First-principles data

PBEsol gives Zn4TeS2Se (Pm) a formation energy of -0.6 eV per atom.

PBE gives an Au-on-Pt substitution (AuPt) in PtRb2S2 (Immm) (14.3% Au substitution) a net spin moment of the cell of 1 μB and a largest spin moment on one atom of 0.265 μB.

LDA predicts that AsP3 (Cm) (remark: doubtful: it includes the strain energy of another functional's geometry) has a formation energy of 0.0 eV per atom.

PW91 gives SnPbSi3CGe4 (Cm) a density of states within about 0.2 eV of the Fermi level of 0.138 states/eV per atom.

LDA gives NiAs-type manganese monoselenide (P6_3/mmc) a largest spin moment on one atom of 4.151 μB.

PBEsol predicts that a (100)-oriented surface of titanium monosilicide (TiSi) (Cmmm) (film thickness 10.8 Å) has a mean distance to the nearest neighbour of 2.611 Å, a distance between the film's outermost nuclei of 9.100 Å and a shortest distance between two atoms of 2.588 Å.

LDA gives a (100)-oriented surface of Al3InAs4 (I4/mmm) (film thickness 13.4 Å) a work function of 4.7 eV.

PBEsol gives neutral O at an interstitial site (O_{i}) in Sn3Si4 (Cm) (42-atom host supercell, Si-rich regime) a formation energy of -3.6 eV.

AM05 predicts that a (11-20)-oriented surface of MoHfN2 (P-6m2) (film thickness 3.6 Å) has a density of states within about 0.2 eV of the Fermi level of 0.689 states/eV per atom.

r2SCAN gives a (110) film of GaLi2PTe (with a thickness of about 10 Å, orientation given in the ordered crystal's own axes) a work function of 4.7 eV.

PBE predicts that Mn2AgAl (P4/mmm) (remark: not the ground state) has a density of states within about 0.4 eV of the Fermi level of 0.795 states/eV per atom, a spin polarisation near the Fermi level of -49.09 % and a largest spin moment on one atom of 2.971 μB.

rev-vdW-DF2 predicts that a neutral S-on-Se antisite (site 2 of 3) in Sn2SSe3 (P-1) (24-atom cell, from the pure elements) (remark: doubtful: it includes the strain energy of another functional's geometry) has a formation energy of -0.3 eV.